Simulation summary

Within MS1, Pb₅SSeTe₃ in R3m is found to have an electron effective mass of 0.14 electron masses.
Within DFT (PBEsol), Mg₅OTe₄ in I-4m2 is found to have an electron effective mass of 0.17 electron masses.
Within SCAN+rVV10, ClCsLi₂Se in I4mm (remark: doubtful) is found to have an electron effective mass of 0.53 electron masses.
LiLu₂NbO₆ in R3 was studied in r2SCAN meta-GGA (remark: doubtful), where its electron effective mass equals 3.14 electron masses.
AlF₉Sc₂ in P-3m1 was studied in EV93 (remark: doubtful), where its electron effective mass equals 3.80 electron masses.
AlGaPSb in Pmm2 was studied in DFT (PBEsol) (remark: doubtful: the gap is so narrow that the bands may be inverted), where its electron effective mass equals 0.15 electron masses.
Within r²SCAN+rVV10, Bi₂S₄Sr in R-3m is found to have an electron effective mass of 0.31 electron masses.
Ag₂S₂Se₂SiZn in C2 was studied in DFT-LDA, where its electron effective mass equals 0.14 electron masses.
Within DFT-LDA, AsF₅Na₂ in I4mm is found to have an electron effective mass of 1.00 electron masses.
Within MS-PBEl, FI₂KSn in P2₁/m (remark: doubtful) is found to have an electron effective mass of 0.82 electron masses.
Within DFT (PBEsol), AsClMg₄Se₂ in I4/mmm is found to have an electron effective mass of 0.32 electron masses.
AgKOS₃Zn₃ in Cm was studied in r2SCAN meta-GGA, where its electron effective mass equals 0.27 electron masses.